First-principles data

| formula | case | functional | remark | areal density of O(film)–Pt(electrode) contacts [per nm²] | min. contact length (film O to electrode Pt) [angstrom] | average contact length d_avg from oxygen in the film to platinum in the electrode [angstrom] | areal density of Ti(film)–Pt(electrode) contacts [per nm²] | min. contact length (film Ti to electrode Pt) [angstrom] | average contact length d_avg from titanium in the film to platinum in the electrode [angstrom] |
|---|---|---|---|---|---|---|---|---|---|
| a shorted capacitor of tetragonal (P4mm) BaTiO3 (001) between Pt(001) electrodes | 21 cation planes thick, ending in TiO2, fcc Pt strained to fit the film, abrupt single-domain model, at the interface that the polarization points away from | r²SCAN+rVV10 | not checked against measurements | 12.7 | 2.11 | 2.11 | 25.4 | 2.91 | 2.91 |